First-principles data

Fe6Co4NiPd [C2/m] by PBEsol+SOC -> net magnetic moment 2.03 μB/atom